First-principles data

We ran r2SCAN on orthorhombic CrTiB3 [Cmcm, No. 63] and found that its Ti 3d orbital occupancy per atom is 2.9, its centroid of the occupied Ti 3d PDOS (EF = 0) is -3.30 eV, its Cr 3d orbital occupancy per atom is 5.0, its centroid of the occupied Cr 3d PDOS (EF = 0) is -2.53 eV, its B 2p orbital occupancy per atom is 2.6 and its centroid of the occupied B 2p PDOS (EF = 0) is -5.06 eV.
We ran r2SCAN on La3ZnGa2 [P4/mmm] and found that its mean net atomic charge of La from Bader analysis is 1.19 e, its mean net atomic charge of Zn from Bader analysis is -1.04 e and its mean net atomic charge of Ga from Bader analysis is -1.26 e.
When monoclinic ScFeF5 [P21/c, No. 14] is calculated with r²SCAN+U, the elastic constant C44 is 22.4 GPa, the elastic constant C55 is 24.0 GPa, the elastic constant C66 is 56.3 GPa, the elastic constant C15 is -1.6 GPa, the elastic constant C25 is 7.8 GPa and the elastic constant C35 is -18.6 GPa.
When Y5Rh2Te [I4/mcm] is calculated with r2SCAN, the Vzz(Rh) is 6.29 ×10²¹ V/m², the ηQ(Rh) is 0.09, the Vzz(Te) is 4.20 ×10²¹ V/m² and the ηQ(Te) is 0.00.